| crystal | case | functional | remark | isotropic ¹⁷⁷Hf hyperfine coupling a [MHz] | axial ¹⁷⁷Hf hyperfine coupling b (A∥ = a + 2b) [MHz] |
|---|---|---|---|---|---|
| monoclinic HfO2 | F_O-F_i associate, charge +1, spin 1/2, on the O site with 3 Hf at a mean 2.08 Å, about C1 symmetry, nucleus: Hf with 6 O at 2.04 to 2.22 Å and 2 F at 2.22 to 2.43 Å, 2.21 Å from the atom with the most spin | PBEsol on HSE06 geometries | a lower, rearranged state exists; the isotropic part lacks core polarization | -7.41 | 0.93 |